Computed values

compound	space group	theory	result
Ir₃Ru₃Hf₂	#47	DFT (r2SCAN)	cell volume per atom 15.2 Å³ per atom
CoLi₃Na₃Br₈	#166	r2SCAN+U+rVV10	Curie-Weiss temperature θ_CW -8.8 K
Sc4HfAl5	P4/mmm	DFT (r2SCAN)	unscreened Drude plasma energy 3.86 eV; lowest principal unscreened plasma frequency 3.06 eV; lowest plasmon frequency 15.07 eV; LSPR quality factor −ε′/ε″ (λ = 633 nm) 0.05; solar absorptance α_s (opaque) 44 %; light transmittance τ_v of a 10 nm layer 28 %
Na₂Cu(SO₄)₂·6H₂O	#14	DFT (r2SCAN)	magnetic polarization J 0.039 T